compound & space group & theory & static dielectric constant \\
\hline
orthorhombic Mg$_2$CdSe$_2$Te & Cmc2$_1$ & PBEsol & 9 \\